First-principles data

Crystal, Case, Method, Remark, Reactive adsorption energy from the gas (negative if exothermic) [eV]
trimethylsiloxy-functionalized α-cristobalite SiO2(101) (2.4 OSiMe3 and 2.4 OH per nm²) with adsorbed SiCl2, "coverage 0.61 per nm², reacted: SiCH3Cl2 (with CH3 from the surface, on Si)", r2SCAN+rVV10, not checked against measurements; one of several forms of this termination; other products may be lower, -2.04
Si(100)-(2×1) with one Cl on each dimer atom and adsorbed Si2H6, "coverage 0.85 per nm², reacted: split into SiH3Cl (with Cl from the surface, unbound) and SiH3 (on Si), 1 Si-Si bond opened", r2SCAN+rVV10, not checked against measurements; other products may be lower, -0.49
acetylacetone (enol) adsorbed on bare α-Al2O3(0001), "coverage 0.73 per nm², reacted: split into C5H7O2 (on Al) and H (on O), 1 O-H bond opened", ωB97M-V//r2SCAN+rVV10, other products may be lower, -3.16